alpha-TeO2 / DFT-HSE06 / complexity factor of the electrons in HSE06 3.5 / electron mass in HSE06, in the lightest direction 1.45 mₑ / electron mass in HSE06, in the heaviest direction 1.74 mₑ / least vertical distance from the electrons' band to the next, near its edge, in HSE06 0.42 eV / assured complexity factor of the electrons in HSE06 3.5 / assured density-of-states mass of the electrons in HSE06 3.51 mₑ